First-principles data

| formula | symmetry | method | remark | formation energy per atom [eV/atom] |
|---|---|---|---|---|
| Pb5C4Ge | No. 119 | PBEsol | - | 1.29 |
| Li2CdSnTe4 | No. 82 | PBEsol+D3 | - | -0.49 |
| In3Al2P2Sb3 | No. 160 | r2SCAN+SOC | - | -0.26 |
| SrCaNBr | No. 164 | PBEsol | - | -1.47 |
| Ru2Ti2CN | No. 6 | WC | doubtful: it includes the strain energy of another functional's geometry | -0.68 |
| CsNa2Sb | No. 225 | HSE06 | - | -0.43 |
| TiCuGe | No. 189 | PET-MAD-S 1.6 (machine-learned potential) | - | -0.45 |
| CdMg3Se3Te | R3m | r2SCAN | - | -1.19 |